Computed values

When BaTiP2S8 in P-3 (biaxially strained by +4.5% in the (0001) plane) is calculated with DFT (r2SCAN), the unit-cell edge length a is 6.233 Å, the cell length c is 8.416 Å, the ρ is 2.953 g/cm³, the avg. NN distance rNN is 2.202 Å, the minimum first-shell distance around Ba is 3.456 Å and the distance from Ba to its farthest first-shell neighbor is 3.606 Å.
When CsRbBi2S4 in C2 is calculated with hybrid DFT (HSE06), the unit-cell edge length a is 9.268 Å, the b lattice parameter is 10.27 Å, the cell length c is 7.198 Å, the ρ is 4.311 g/cm³, the avg. NN distance rNN is 2.765 Å and the lattice parameter β (conventional cell) is 120.7 deg.
We ran hybrid DFT (HSE06) on ZrMo2NbN4 in P4/mmm (remark: doubtful: it includes the strain energy of another functional's geometry) and found that its ΔEf is -0.71 eV/atom.
When TlLiMg3O4 in Cm is calculated with LAK, the ΔEf is -2.34 eV/atom.